Computed values

Co₉Hf₂Tb (space group R3̄m) | r2SCAN meta-GGA | density: 10.68 g/cm^3 | energy relative to the most stable decomposition products: 29 meV per atom | N(EF): 1.07 per eV per atom
As₂Sc₃Se (space group Immm), neutral Se monovacancy | r2SCAN meta-GGA | total magnetic moment difference (cell with one vacancy minus perfect cell): 0.00 μ_B
O₄WZn₂ (space group C2/c) | r²SCAN+U (on a learned potential's structures, which DFT didn't relax again where its forces were small, with any size correction from that potential's own relaxations) | 3D percolation barrier for vacancy-mediated O migration: 1.34 eV
F₆H₈InN₂Na (space group Fm3̄m) | r²SCAN+rVV10 | ΔEf: -1.64 eV atom⁻¹